First-principles data

Within r2SCAN, I_i diffusion in Al3Ti (space group I4/mmm) (resting state: I_Al + kicked-out Al, values at the highest TS for 3D diffusion, I coordination: 5 Al + 4 Ti, off-lattice host Al) is found to have an energy quantum of the softest of the three localised iodine vibrations with the host held fixed of 18 meV, a second-lowest of the three local vibrational mode energies of I (host atoms fixed) of 18 meV and an energy of the highest of the three local vibrational modes of I in a frozen host lattice of 23 meV.